Calculated properties

When H interstitial migration in Mo3Si in Pm-3n (at the highest saddle for diffusion in three dimensions, H next to 1 Si and 2 Mo) is calculated with r²SCAN, the ħω of H (softer of two modes perpendicular to the path, fixed host) is 172 meV and the vibrational quantum of H for the higher of two modes orthogonal to the reaction coordinate (rigid host) is 227 meV.